Computed values

Pb$_\text{Cu}$ in rhombohedral CuInGe$_2$O$_6$ (space group R3) (1 in 4) was studied in PBEsol, where its density of states within about 0.4 eV of the Fermi level equals 0.112 states/eV per atom.

Within r²SCAN, tetragonal YRu$_2$Zn$_2$C (space group P4/mmm) is found to have a density of states within about 0.4 eV of the Fermi level of 0.445 states/eV per atom.

CsPd2F5 (space group C2/c) was studied in rev-vdW-DF2, where its density of states within about 0.4 eV of the Fermi level equals 0.531 states/eV per atom.

Within LDA, tetragonal FeSb$_2$O$_6$ (space group P4$_2$/mnm) is found to have a density of states within about 0.4 eV of the Fermi level of 0.324 states/eV per atom, a spin polarisation near the Fermi level of -89.07 % and a largest spin moment on one atom of 3.632 μB.

N$_\text{i}$[0] in hexagonal Ta$_2$Nb$_4$CN$_5$ (space group P-6m2) (48-atom cell) was studied in r2SCAN+rVV10+SOC, where its density of states within about 0.4 eV of the Fermi level equals 0.176 states/eV per atom.

Within HSEsol, Ag3Co3Al2 (space group Pm) is found to have a density of states within about 0.4 eV of the Fermi level of 0.308 states/eV per atom, a spin polarisation near the Fermi level of -7.77 % and a largest spin moment on one atom of 2.047 μB.

Within r²SCAN, As$_\text{Zn}$ in tetragonal ZnV$_2$O$_4$ (space group I4$_1$/amd) (1 in 4) (remark: not the ground state) is found to have a density of states within about 0.4 eV of the Fermi level of 0.220 states/eV per atom, a spin polarisation near the Fermi level of 99.61 %, a net spin moment of the cell of 17 μB and a largest spin moment on one atom of 1.805 μB.

Hg$_\text{Al}$ in cubic TiAl$_3$ (1 in 24) was studied in r²SCAN, where its density of states within about 0.4 eV of the Fermi level equals 0.504 states/eV per atom.

Yb$_\text{Pd}$[0] (site 1 of 3) in rhombohedral Yb$_3$Pd$_4$ (space group R-3) (28-atom cell) was studied in r²SCAN, where its density of states within about 0.4 eV of the Fermi level equals 0.331 states/eV per atom.

Within r²SCAN, RhPtNiGa (space group F-43m) is found to have a density of states within about 0.4 eV of the Fermi level of 0.838 states/eV per atom, a spin polarisation near the Fermi level of -67.48 % and a largest spin moment on one atom of 0.862 μB.

Within PBEsol, a neutral W vacancy (next to 4 Ta and 4 W) in Ta2Nb2W7Mo (space group P3m1) (36-atom cell) is found to have a density of states within about 0.4 eV of the Fermi level of 0.582 states/eV per atom.

A neutral Zr interstitial in Zr6MnIn2 (space group P-62m) (27-atom cell) was studied in HSE12s, where its density of states within about 0.4 eV of the Fermi level equals 0.770 states/eV per atom.